Calculated properties

| formula | system | theory | remark | core-level Ga 2p3/2 binding-energy shift (relative to Ga bonded to 3 C in gaseous GaMe3) [eV] |
|---|---|---|---|---|
| bare non-crystalline InGaZnO₄ | Ga atom (bonded to 3 C, and to O of the surface) of intact adsorbed GaMe3, adsorbate coverage of 0.86 per nm² | HSE06 ΔSCF on r2SCAN+rVV10 geometries | not checked against measurements; one small patch, and a learned potential made the glass; at best metastable, as a reacted form is lower | -0.95 |